Task: estimate the HSE06 hybrid DFT result for Al-site Ga near the a-Al2O3/a-InGa3Zn2O8 interface (0.8 Å into the amorphous Al2O3 from interface 1, at a site bonded to 6 O, Fermi level at the VBM of amorphous InGa3Zn2O8, against α-Ga and fcc Al) (remark: one site in one model; a hybrid's energy for a metal is a doubtful reference; not checked against measurements).
Answer: E_f (q = 0) 2.98 eV

Task: estimate the RPBE//rev-vdW-DF2 result for the cyclic adsorbate cyclo[CCCH2CH2CCCH2CH2] on an Ir(100) slab (remark: the same calculation in rev-vdW-DF2 missed its lab check).
Answer: formation energy relative to CH4(g) and H2(g) 8.89 eV

Task: estimate the r2SCAN meta-GGA result for one N atom replacing one O atom in amorphous Ga-Zn oxide (Ga:Zn atomic ratio 2:1) (at an O site originally bonded to Ga at 1.80 Å, Ga at 1.84 Å, Zn at 2.13 Å, Fermi level at the conduction band minimum, against ½N2 and ½O2) (remark: a learned potential made the glass; not checked against measurements, and a related check on crystals missed; a single hole may be bound too weakly; one site in one model; includes a lasting rearrangement of the glass).
Answer: E_f (q = 0) 4.27 eV

Task: estimate the RPBE//rev-vdW-DF2 result for Ru(cyclo[C(CH2CH2)CHCHCHCH])(EtCp) adsorbed on Al/Ru-terminated RuAl(110) (remark: the same calculation in rev-vdW-DF2 missed its lab check; an adsorbate's ring lies on the surface, and has nearly left its metal).
Answer: formation energy relative to Ru(s), CH4(g) and H2(g) 16.66 eV